* MnGa2S4 in I-4, at 600 K: DFT-r2SCAN median mean free path Λ of thermal energy carriers 54 nm, median v<sub>g</sub> of heat-carrying phonons 2.7 km s⁻¹, median lifetime of the phonons responsible for heat conduction 18 ps
* orthorhombic VMg<sub>2</sub>O<sub>3</sub> in Immm, No. 71, at 300 K: r2SCAN+U phononic part of the thermal conductivity 35 W/m-K, isotopically pure κ<sub>ph</sub> 37 W/m-K, phonon thermal conductivity for a grain size of 100 nm 19 W/m-K, phonon thermal diffusivity D<sub>ph</sub> 11 mm²/s, constant-volume volumetric heat capacity ρc_v 3.27 MJ/(m³ K), anharmonic phonon linewidth as a percentage of phonon frequency (weighted by heat capacity) 0.64
* LiSr2ReO6 in I4/m, electrons: r2SCAN + spin-orbit coupling thermopower at room temperature for a doping level of 1e+18 cm⁻³ -604 uV/K, thermopower at room temperature for a doping level of 1e+19 cm⁻³ -407 uV/K, thermopower at room temperature for a doping level of 1e+20 cm⁻³ -218 uV/K, thermopower at room temperature for a doping level of 1e+21 cm⁻³ -84 uV/K
* hexagonal Nb<sub>5</sub>Ge<sub>3</sub>B in P6<sub>3</sub>/mcm, No. 193: DFT-r2SCAN ħω_p,a 3.3 eV, Drude plasma energy ħω_p in the c direction 4.0 eV
* herzenbergite (SnS), S 2p3/2 photoelectron line: DFT-HSE06 core-level binding energy referenced to the VBM 160.83 eV
* monoclinic As<sub>2</sub>Se<sub>2</sub>S in C2/m, No. 12: r2SCAN+rVV10 and r2SCAN dominant Raman mode frequency 50 cm-1, percent of the area under the Raman spectrum due to the strongest band 30, scattering efficiency of the most intense Raman band 88000 ×10⁻⁹ per cm per sr, total Raman efficiency S<sub>tot</sub> 290000 ×10⁻⁹ per cm per sr, mean optical dielectric constant 14.41
* monoclinic In<sub>3</sub>YS<sub>6</sub> in P2<sub>1</sub>/m, No. 11, n-type carriers: r2SCAN + spin-orbit coupling highest power factor normalised by the relaxation time at room temperature 4.4 ×10¹⁰ W/(m K² s), highest power factor normalised by the relaxation time at 600 K 9.9 ×10¹⁰ W/(m K² s), highest power factor normalised by the relaxation time at 900 K 15 ×10¹⁰ W/(m K² s)
* LaYS2F2 in P4mm, holes: HSE06 + spin-orbit coupling maximum power factor per unit relaxation time (PF/τ) for Seebeck magnitudes ≥ 100 μV/K at room temperature 8.7 ×10¹⁰ W/(m K² s)
* monoclinic Ba<sub>3</sub>Si<sub>2</sub>As<sub>4</sub> in C2/c, No. 15: HSE06 + spin-orbit coupling carrier concentration n = p in the undoped material at 900 K 5e+16 per cm³
* tetragonal BeCu<sub>2</sub>SiTe<sub>4</sub> in I-42m, No. 121: r2SCAN+rVV10 and r2SCAN Frohlich constant for electrons 0.090, electron polaron stabilization energy 3.7 meV, electron polaron mass 0.27 mₑ, hole Fröhlich coupling constant 0.107, hole polaron binding energy 4.4 meV, hole-polaron mass m<sub>pol</sub> 0.32 mₑ
* monoclinic Ag<sub>2</sub>AsS<sub>2</sub> in C2/m, No. 12: DFT-r2SCAN average on-site harmonic force constant for silver 50 N/m, average on-site harmonic force constant for arsenic 166 N/m, average on-site harmonic force constant for sulfur 117 N/m
* Rb2CuCl4 in Cmce: r2SCAN+rVV10 net magnetization 0.1 μB/atom
* La2SiO4(CN2) in P-1, electrons: r2SCAN + spin-orbit coupling (remark: The electrons are so heavy that they may hop rather than move in bands, which the calculation assumes) thermopower at 600 K for a doping level of 1e+18 cm⁻³ -818 uV/K, thermopower at 600 K for a doping level of 1e+19 cm⁻³ -620 uV/K, thermopower at 600 K for a doping level of 1e+20 cm⁻³ -421 uV/K, thermopower at 600 K for a doping level of 1e+21 cm⁻³ -221 uV/K
* rhombohedral Fe<sub>2</sub>BiYO<sub>6</sub> in R3, No. 146: r2SCAN+U average on-site harmonic force constant for yttrium 192 N/m, average on-site harmonic force constant for bismuth 179 N/m, average on-site harmonic force constant for iron 241 N/m, average on-site harmonic force constant for oxygen 161 N/m
* stannite-type SnCdCu<sub>2</sub>Te<sub>4</sub>: r2SCAN+rVV10 Cu RMS displacement per axis at 0 K 0.054 Å, Cd RMS displacement per axis at 0 K 0.047 Å, Sn RMS displacement per axis at 0 K 0.040 Å, Te RMS displacement per axis at 0 K 0.041 Å
* monoclinic CdAg<sub>2</sub>SiTeSe<sub>3</sub> in Cm, No. 8, hole carriers: r2SCAN + spin-orbit coupling (remark: The undoped crystal's own electrons and holes change the coefficient by 10 μV/K or more up to 10¹⁸ per cm³ at 600 K and up to 10¹⁹ at 900 K, and the second set's often at heavier doping and lower temperature too. Those values, of which some even have their sign reversed, hang on the gap, and on giving electrons and holes the same relaxation time. r2SCAN usually makes a gap too narrow. HSE06 gives these bands a gap of 1.20 eV) thermopower at 900 K for a doping level of 1e+18 cm⁻³ -3 uV/K, thermopower at 900 K for a doping level of 1e+19 cm⁻³ 490 uV/K, thermopower at 900 K for a doping level of 1e+20 cm⁻³ 321 uV/K, thermopower at 900 K for a doping level of 1e+21 cm⁻³ 129 uV/K
* monoclinic Ba<sub>2</sub>CuAs<sub>2</sub>O<sub>8</sub> in C2/m, No. 12: DFT-r2SCAN Ba RMS displacement per axis at 0 K 0.039 Å, Cu RMS displacement per axis at 0 K 0.042 Å, As RMS displacement per axis at 0 K 0.038 Å, O RMS displacement per axis at 0 K 0.064 Å
* rhombohedral RhFe<sub>3</sub>Zn<sub>2</sub>O<sub>8</sub> in R-3m, No. 166, at 300 K: r2SCAN+U intragranular κ<sub>lat</sub> along the a axis (grain size 100 nm) 9.1 W/m-K, κ<sub>L</sub> ∥ b (within one 100 nm grain) 9.1 W/m-K, single-grain lattice thermal conductivity κ<sub>l</sub> (c axis, 100 nm grain) 8.9 W/m-K
* BaAsSe2 in C2, holes: HSE06 + spin-orbit coupling thermopower at 600 K for a doping level of 1e+18 cm⁻³ 717 uV/K, thermopower at 600 K for a doping level of 1e+19 cm⁻³ 519 uV/K, thermopower at 600 K for a doping level of 1e+20 cm⁻³ 325 uV/K, thermopower at 600 K for a doping level of 1e+21 cm⁻³ 140 uV/K
* MnP4O11 in P21/c: r2SCAN+U vibrational contribution to the free energy at 50 K 99 meV atom⁻¹, vibrational contribution to the free energy at 100 K 98 meV atom⁻¹, vibrational contribution to the free energy at 200 K 89 meV atom⁻¹, vibrational contribution to the free energy at 298 K 75 meV atom⁻¹, vibrational contribution to the free energy at 600 K 2 meV atom⁻¹, vibrational contribution to the free energy at 1000 K -145 meV atom⁻¹
* CaB2O2(OH)4 in C2/c, electrons: HSE06 + spin-orbit coupling thermopower at room temperature for a doping level of 1e+18 cm⁻³ -417 uV/K, thermopower at room temperature for a doping level of 1e+19 cm⁻³ -225 uV/K, thermopower at room temperature for a doping level of 1e+20 cm⁻³ -75 uV/K
* monoclinic CrInF<sub>4</sub> in C2/c, No. 15: r2SCAN+U c<sub>v</sub> at 298 K 0.525 J g⁻¹ K⁻¹
* tetragonal MgK<sub>2</sub>B<sub>4</sub>N<sub>4</sub>H<sub>20</sub> in I4<sub>1</sub>/a, No. 88, n-type carriers: HSE06 + spin-orbit coupling highest power factor normalised by the relaxation time at room temperature 4.2 ×10¹⁰ W/(m K² s), highest power factor normalised by the relaxation time at 600 K 10 ×10¹⁰ W/(m K² s), highest power factor normalised by the relaxation time at 900 K 14 ×10¹⁰ W/(m K² s)
* tetragonal YOF in P4/nmm, F 1s core level, reference: LiF, in space group 225: DFT-r2SCAN core-level binding energy shift 1.88 eV, initial-state term of the binding energy shift ΔE<sub>B</sub> 3.05 eV, final-state part of the XPS binding energy shift -1.17 eV
* orthorhombic Mn<sub>4</sub>Y<sub>2</sub>Ba<sub>2</sub>O<sub>11</sub> in Cmmm, No. 65: r2SCAN+U (remark: has imaginary modes) minimum phonon frequency (negative if imaginary) -147 cm-1, largest phonon frequency in the Brillouin zone 792 cm-1, highest zone-center longitudinal optical phonon frequency 777 cm-1
* Sr4Al6CrO16 in I-4m2, electrons: HSE06 + spin-orbit coupling (remark: The electrons are so heavy that they may hop rather than move in bands, which the calculation assumes) highest power factor normalised by the relaxation time at room temperature 3.3 ×10¹⁰ W/(m K² s), highest power factor normalised by the relaxation time at 600 K 2.6 ×10¹⁰ W/(m K² s), highest power factor normalised by the relaxation time at 900 K 2.0 ×10¹⁰ W/(m K² s)
* orthorhombic ScYO<sub>3</sub> in Ibca, No. 73, at 300 K: DFT-r2SCAN κ<sub>lat</sub> (a axis) 7.7 W/m-K, κ<sub>ph</sub> ∥ b 7.7 W/m-K, c-axis lattice thermal conductivity 6.9 W/m-K; vs experiment: ScYO3 (cubic sesquioxide, Ia-3): thermal conductivity = 4.1 W/(m K) (single crystal, undoped)
* monoclinic NbO<sub>2</sub> in P2/c, No. 13, n-type carriers: r2SCAN + spin-orbit coupling (remark: The undoped crystal's own electrons and holes change the coefficient by 10 μV/K or more up to 10²¹ per cm³ at 300 K, up to 10²¹ at 600 K and up to 10²¹ at 900 K, and the second set's often at heavier doping and lower temperature too. Those values, of which some even have their sign reversed, hang on the overlap, and on giving electrons and holes the same relaxation time. r2SCAN can close a real gap) thermopower at room temperature for a doping level of 1e+18 cm⁻³ 8 uV/K, thermopower at room temperature for a doping level of 1e+19 cm⁻³ 8 uV/K, thermopower at room temperature for a doping level of 1e+20 cm⁻³ 7 uV/K, thermopower at room temperature for a doping level of 1e+21 cm⁻³ -15 uV/K
* orthorhombic ZnSr<sub>2</sub>S<sub>3</sub> in Pnma, No. 62, n-type carriers: HSE06 + spin-orbit coupling thermopower at 600 K for a doping level of 1e+18 cm⁻³ -500 uV/K, thermopower at 600 K for a doping level of 1e+19 cm⁻³ -305 uV/K, thermopower at 600 K for a doping level of 1e+20 cm⁻³ -133 uV/K
* cubic InSi<sub>23</sub> in Pm-3n, No. 223, at 300 K: DFT-r2SCAN cubic anharmonic force as a percentage of the harmonic force at classical thermal displacements 16, four-phonon percentage of the total scattering rate of heat-carrying phonons 10, percentage of lattice thermal conductivity from wave-like tunnelling 5
* monoclinic CdP<sub>4</sub> in P2<sub>1</sub>/c, No. 14, hole carriers: r2SCAN + spin-orbit coupling (remark: The undoped crystal's own electrons and holes change the coefficient by 10 μV/K or more up to 10¹⁹ per cm³ at 900 K, and the second set's often at heavier doping and lower temperature too. Those values hang on the gap, and on giving electrons and holes the same relaxation time. r2SCAN usually makes a gap too narrow. HSE06 gives these bands a gap of 1.03 eV) thermopower at 900 K for a doping level of 1e+18 cm⁻³ 261 uV/K, thermopower at 900 K for a doping level of 1e+19 cm⁻³ 390 uV/K, thermopower at 900 K for a doping level of 1e+20 cm⁻³ 239 uV/K, thermopower at 900 K for a doping level of 1e+21 cm⁻³ 97 uV/K
* rock-salt SnAs in Fm-3m, No. 225: DFT-r2SCAN Sn RMS displacement per axis at 0 K 0.041 Å, As RMS displacement per axis at 0 K 0.044 Å